Simulation summary

compound  symmetry  system  method  remark  result
OsAl  Pm-3m  N trapped at a vacancy of Os, N next to 2 Al and 3 Os, including the vacancy's formation, N taken from NH3 with release of H2, removed Os referred to the pure element  PBEsol on rescaled r2SCAN geometries  not checked against measurements  solution energy (without zero-point energy) 2.97 eV; solution energy (with zero-point energy from r2SCAN) 2.57 eV
amorphous Si36F8O68 representing fluorosilicate glass (SiOF) with 7 at.% F  -  one Kr atom, energetically preferred site in one glass model, centered 3.35 Å from the nearest atom of the unperturbed network, closest approach Kr–F at 3.39 Å  rev-vdW-DF2 on r2SCAN+rVV10 geometries  not checked against measurements; the glass is a bond-switching model  solution energy (from the free gas, negative if bound) -0.27 eV
orthorhombic titanium disilicide  Fddd, orthorhombic  tantalum at an interstitial site (Ta_i)  optB86b-vdW on r2SCAN geometries  not checked against measurements; a lower, disordered structure isn't counted; it pushes an atom of Ti off its site  solution energy (against bulk Ta) 2.81 eV
Re  P63/mmc  Ni on Re's site  RPBE on r2SCAN geometries  not checked against measurements  solution energy (against bulk Ni) 0.01 eV
ZrN  Fm-3m  Mn on N's site  r2SCAN meta-GGA  not checked against measurements  solution energy (against bulk Mn and N2) 7.61 eV
cubic tantalum carbide  Fm-3m, cubic  copper substitutional on carbon (Cu_C)  PBEsol on r2SCAN geometries  not checked against measurements  solution energy (against bulk Cu and diamond) 3.12 eV
amorphous hydrogenated carbon (a-C:H) containing 36 at.% hydrogen (C96H54 model)  -  one He atom, energetically preferred site in one glass model, centered 2.65 Å from the nearest atom of the unperturbed network, closest approach He–H at 2.65 Å  PBE0-D3(BJ) on r2SCAN+rVV10 geometries  not checked against measurements; the glass is a bond-switching model  solution energy (from the free gas, negative if bound) -0.04 eV
an extra B atom in amorphous Ti42C17N41  -  relaxed from the largest voids, mean over sites  RPBE on r2SCAN geometries  not checked against measurements; a learned potential made the glass  solution energy (against bulk B) -0.08 eV
cubic iridium  Fm-3m, cubic  nitrogen at an interstitial site (N_i), energetically favored site, nitrogen surrounded by 4 Ir, supplied by NH3 decomposition giving off H2  r2SCAN+rVV10 on rescaled r2SCAN geometries  the same calculation in r2SCAN missed its lab check on heats of solution  solution energy (without zero-point energy) 3.90 eV; solution energy (with zero-point energy from r2SCAN) 3.51 eV
tetragonal copper dialuminide  I4/mcm, tetragonal  one P atom captured by the Al monovacancy, 2 Cu and 4 Al around P, counting Al vacancy formation relative to pure Al, P supplied by PH3 with loss of H2  r2SCAN meta-GGA  not checked against measurements  solution energy (without zero-point energy) 0.58 eV; solution energy (with zero-point energy) 0.38 eV
cubic tungsten  Pm-3n, cubic  vacancy-trapped oxygen, the lowest of the inequivalent W sites, O next to 4 W, including the vacancy's formation, O taken from H2O with release of H2  r2SCAN meta-GGA  not checked against measurements  solution energy (without zero-point energy) 4.17 eV; solution energy (with zero-point energy) 3.94 eV
amorphous porous organosilicate (SiCOH) with a 2:3 molar ratio of methyl groups to silicon (Si27C18O45H54 structural model)  -  one Ar atom, energetically preferred site in one glass model, centered 2.85 Å from the nearest atom of the unperturbed network, closest approach Ar–H at 2.89 Å  r2SCAN+rVV10  not checked against measurements; the glass is a bond-switching model  solution energy (from the free gas, negative if bound) -0.17 eV; zero-point correction to the solution energy 0.01 eV
SiO2 (amorphous, Si:OH = 6:1, model formula Si36O75H6)  -  one N2 molecule, energetically preferred site in one glass model, centered 3.21 Å from the nearest atom of the unperturbed network, closest approach N–O at 3.01 Å  PBE0-D3(BJ) on r2SCAN+rVV10 geometries  not checked against measurements; the glass is a bond-switching model  solution energy (from the free gas, negative if bound) -0.29 eV
OSG (SiCOH) with one methyl group per three Si atoms (modeled as Si30C10O55H30)  -  one Xe atom, energetically preferred site in one glass model, centered 2.61 Å from the nearest atom of the unperturbed network, closest approach Xe–H at 2.98 Å  r2SCAN+rVV10  not checked against measurements; the glass is a bond-switching model  solution energy (from the free gas, negative if bound) -0.26 eV; zero-point correction to the solution energy 0.01 eV
Mo  Im-3m  interstitial P, most stable site, P next to 6 Mo, P taken from P2 gas  r2SCAN meta-GGA  not checked against measurements  solution energy (without zero-point energy) 2.93 eV; solution energy (with zero-point energy) 3.00 eV
tetragonal tungsten disilicide  I4/mmm, tetragonal  nickel substitutional on tungsten (Ni_W), rich limits from the elemental reference phases or the onset of spontaneous vacancy formation, neglecting secondary compound phases  PBEsol on r2SCAN geometries  not checked against measurements; may not be converged with the cell's size  solution energy (W-rich, Ni from bulk Ni) 1.74 eV; solution energy (Si-rich, Ni from bulk Ni) 0.40 eV